Relaxed structures from a DFT study of CH3CHCH2 adsorbed on Si-terminated CoSi2(111) precovered with 16.1 Si per nm²

They can include metastable forms and reference structures, such as a clean host or a free molecule. Learned potentials proposed many of the starting structures, and made any amorphous part.

A slab (C3Co36H6Si90), relaxed in rev-vdW-DF2 with the first 54 atoms held:
135
Lattice="11.3475 0 0 -5.6737 9.8272 0 0 0 30" pbc="T T F"
Si 0 2.184 6
Si 3.783 2.184 6
Si 7.565 2.184 6
Si -1.891 5.46 6
Si 1.891 5.46 6
Si 5.674 5.46 6
Si -3.782 8.735 6
Si 0 8.735 6
Si 3.783 8.735 6
Co 1.891 1.092 6.772
Co 5.674 1.092 6.772
Co 9.456 1.092 6.772
Co 0 4.368 6.772
Co 3.783 4.368 6.772
Co 7.565 4.368 6.772
Co -1.891 7.643 6.772
Co 1.891 7.643 6.772
Co 5.674 7.643 6.772
Si 0 0 7.544
Si 3.783 0 7.544
Si 7.565 0 7.544
Si -1.891 3.276 7.544
Si 1.891 3.276 7.544
Si 5.674 3.276 7.544
Si -3.783 6.552 7.544
Si 0 6.552 7.544
Si 3.783 6.552 7.544
Si 1.891 1.092 9.088
Si 5.674 1.092 9.088
Si 9.456 1.092 9.088
Si 0 4.368 9.088
Si 3.783 4.368 9.088
Si 7.565 4.368 9.088
Si -1.891 7.643 9.088
Si 1.891 7.643 9.088
Si 5.674 7.643 9.088
Co 0 0 9.861
Co 3.783 0 9.861
Co 7.565 0 9.861
Co -1.891 3.276 9.861
Co 1.891 3.276 9.861
Co 5.674 3.276 9.861
Co -3.783 6.552 9.861
Co 0 6.552 9.861
Co 3.783 6.552 9.861
Si 0 2.184 10.633
Si 3.783 2.184 10.633
Si 7.565 2.184 10.633
Si -1.891 5.46 10.633
Si 1.891 5.46 10.633
Si 5.674 5.46 10.633
Si -3.782 8.735 10.633
Si 0 8.735 10.633
Si 3.783 8.735 10.633
Si -1.865 3.251 12.18
Si 1.916 3.265 12.182
Si 5.701 3.263 12.182
Si -3.764 6.535 12.181
Si 0.034 6.537 12.184
Si 3.81 6.537 12.185
Si -5.665 9.811 12.185
Si -1.865 9.814 12.181
Si 1.933 9.812 12.187
Co 0.02 2.169 12.949
Co 3.806 2.172 12.946
Co 7.593 2.171 12.948
Co -1.867 5.436 12.921
Co -3.778 8.726 12.936
Co 0.042 8.727 12.936
Co 1.916 5.453 12.956
Co 5.697 5.451 12.956
Co 3.803 8.709 12.987
Si -1.873 7.639 13.642
Si 1.907 1.089 13.704
Si 5.697 1.089 13.704
Si 9.475 1.076 13.726
Si 0.023 4.35 13.702
Si 3.801 4.356 13.71
Si 7.581 4.351 13.708
Si 5.687 7.631 13.75
Si 1.912 7.631 13.752
Si 0.006 2.171 15.248
Si 3.799 2.187 15.243
Si 7.591 2.175 15.25
Si -1.876 5.424 15.19
Si 1.927 5.441 15.249
Si 5.669 5.438 15.247
Si -3.792 8.764 15.219
Si 0.042 8.762 15.221
Si 3.796 8.699 15.3
Co -1.877 7.662 15.944
Co 1.895 1.097 16.056
Co 5.7 1.097 16.054
Co 9.471 1.07 16.07
Co 0.005 4.363 16.06
Co 3.797 4.361 16.068
Co 7.589 4.367 16.076
Co 5.709 7.615 16.148
Co 1.88 7.614 16.158
Si -3.73 6.55 16.558
Si -0.031 6.546 16.566
Si 3.797 0.021 16.719
Si -1.877 3.253 16.793
Si 1.9 3.276 16.779
Si 5.689 3.274 16.78
Si 3.795 6.534 16.838
Si -5.654 9.815 16.812
Si 1.897 9.818 16.813
Si -1.878 7.707 18.185
Si 9.476 1.027 18.393
Si 1.899 1.105 18.378
Si 5.7 1.1 18.377
Si -0.012 4.331 18.372
Si 7.614 4.32 18.399
Si 3.8 4.35 18.391
Si 1.845 7.609 18.524
Si 5.764 7.601 18.516
Si -0.187 6.518 19.345
Si 3.801 0.004 19.365
Si 9.482 3.187 19.428
Si 1.902 3.275 19.43
Si 5.694 3.267 19.433
Si -3.558 6.498 19.355
Si 3.804 6.52 19.445
Si 0.038 -0.001 19.45
Si 7.566 0.005 19.456
C -1.093 6.362 21.086
C -2.638 6.6 21.068
H -0.925 5.295 21.32
H -2.853 7.617 21.44
H -3.12 5.892 21.764
H -0.512 8.296 21.928
H 0.669 6.997 22.225
C -0.406 7.224 22.154
H -0.857 7.042 23.144

A slab (C3Co36H6Si90), relaxed in rev-vdW-DF2 with the first 54 atoms held:
135
Lattice="11.3475 0 0 -5.6737 9.8272 0 0 0 30" pbc="T T F"
Si 0 2.184 6
Si 3.783 2.184 6
Si 7.565 2.184 6
Si -1.891 5.46 6
Si 1.891 5.46 6
Si 5.674 5.46 6
Si -3.782 8.735 6
Si 0 8.735 6
Si 3.783 8.735 6
Co 1.891 1.092 6.772
Co 5.674 1.092 6.772
Co 9.456 1.092 6.772
Co 0 4.368 6.772
Co 3.783 4.368 6.772
Co 7.565 4.368 6.772
Co -1.891 7.643 6.772
Co 1.891 7.643 6.772
Co 5.674 7.643 6.772
Si 0 0 7.544
Si 3.783 0 7.544
Si 7.565 0 7.544
Si -1.891 3.276 7.544
Si 1.891 3.276 7.544
Si 5.674 3.276 7.544
Si -3.783 6.552 7.544
Si 0 6.552 7.544
Si 3.783 6.552 7.544
Si 1.891 1.092 9.088
Si 5.674 1.092 9.088
Si 9.456 1.092 9.088
Si 0 4.368 9.088
Si 3.783 4.368 9.088
Si 7.565 4.368 9.088
Si -1.891 7.643 9.088
Si 1.891 7.643 9.088
Si 5.674 7.643 9.088
Co 0 0 9.861
Co 3.783 0 9.861
Co 7.565 0 9.861
Co -1.891 3.276 9.861
Co 1.891 3.276 9.861
Co 5.674 3.276 9.861
Co -3.783 6.552 9.861
Co 0 6.552 9.861
Co 3.783 6.552 9.861
Si 0 2.184 10.633
Si 3.783 2.184 10.633
Si 7.565 2.184 10.633
Si -1.891 5.46 10.633
Si 1.891 5.46 10.633
Si 5.674 5.46 10.633
Si -3.782 8.735 10.633
Si 0 8.735 10.633
Si 3.783 8.735 10.633
Si -1.864 3.251 12.18
Si 1.916 3.265 12.182
Si 5.702 3.263 12.182
Si -3.764 6.535 12.181
Si 0.033 6.537 12.184
Si 3.81 6.537 12.185
Si -5.665 9.811 12.185
Si -1.865 9.814 12.181
Si 1.933 9.813 12.186
Co 0.02 2.169 12.95
Co 3.806 2.172 12.945
Co 7.594 2.171 12.949
Co -1.867 5.436 12.922
Co -3.777 8.726 12.935
Co 0.042 8.726 12.935
Co 5.697 5.45 12.956
Co 1.916 5.452 12.956
Co 3.803 8.709 12.986
Si -1.873 7.638 13.641
Si 1.907 1.088 13.704
Si 5.697 1.089 13.703
Si 9.476 1.076 13.726
Si 0.023 4.35 13.703
Si 3.801 4.355 13.71
Si 7.581 4.35 13.71
Si 5.688 7.631 13.748
Si 1.912 7.63 13.752
Si 0.006 2.17 15.248
Si 3.799 2.186 15.242
Si -1.877 5.423 15.191
Si 1.927 5.44 15.249
Si 5.67 5.438 15.248
Si -3.792 8.763 15.219
Si 0.043 8.763 15.219
Si 7.591 2.175 15.25
Si 3.795 8.698 15.299
Co -1.875 7.662 15.942
Co 1.896 1.096 16.056
Co 5.7 1.097 16.052
Co 9.471 1.069 16.07
Co 0.006 4.363 16.062
Co 3.797 4.361 16.068
Co 7.589 4.366 16.079
Co 5.709 7.616 16.142
Co 1.88 7.614 16.161
Si -0.03 6.545 16.56
Si -3.729 6.551 16.564
Si 3.798 0.021 16.72
Si -1.876 3.252 16.795
Si 1.901 3.275 16.78
Si 5.689 3.273 16.781
Si 3.796 6.533 16.837
Si -5.653 9.814 16.811
Si 1.897 9.817 16.813
Si -1.879 7.707 18.183
Si 9.474 1.022 18.393
Si 1.9 1.1 18.378
Si 5.696 1.098 18.374
Si -0.014 4.332 18.377
Si 3.798 4.348 18.391
Si 7.609 4.316 18.403
Si 1.838 7.606 18.528
Si 5.756 7.601 18.508
Si -3.571 6.503 19.344
Si 3.802 0 19.371
Si 9.481 3.182 19.422
Si 1.9 3.271 19.428
Si 5.688 3.261 19.435
Si -0.199 6.516 19.356
Si 3.8 6.518 19.445
Si 7.562 0.003 19.455
Si -5.637 9.823 19.451
C -1.138 6.372 21.063
C -2.679 6.636 21.085
H -2.832 7.702 21.333
H -0.944 5.337 21.395
H -0.647 7.042 21.788
H 8.052 4.7 21.9
C 7.966 5.772 22.14
H 6.895 6.017 22.209
H -2.932 5.931 23.134
